We ran HISS on V_N defect in the interface region of Al2O3 on Al0.25Ga0.75N(0001) (0.9 Å deep in Al0.25Ga0.75N from interface 2, the N-polar (000-1) face of Al0.25Ga0.75N in contact with Al2O3, coordinated by 1 Al and 3 Ga) (remark: one site in one model; a metastable level in HSE06; the same calculation in HSE06 missed its lab check) and found that its transition level above valence band of Al0.25Ga0.75N (+2/+1) is 1.44 eV.
When a •N≡Al2Ga dangling bond with the N replaced by Se, near the interface of SiO2 on polar-face Al0.25Ga0.75N (N-face Al0.25Ga0.75N(000-1)/SiO2, interface no. 2, 1.0 Å on the Al0.25Ga0.75N side) is calculated with HSE (remark: one site in one model; includes a wider rearrangement of the stack; its depth differs with its charge; this method missed its lab check), the transition level above valence band of Al0.25Ga0.75N (+2/0) is 0.50 eV.
When an N dangling bond (backed by three Ga) with Se in place of the N near the interface of Si3N4 on the polar faces of Al0.25Ga0.75N (1.0 Å into the Al0.25Ga0.75N from interface 2, the N face, (000-1), of Al0.25Ga0.75N against Si3N4) is calculated with HISS (remark: one site in one model; the same calculation in HSE06 missed its lab check), the transition level above valence band of Al0.25Ga0.75N (+2/+1) is 1.31 eV and the transition level above valence band of Al0.25Ga0.75N (+1/0) is 1.60 eV.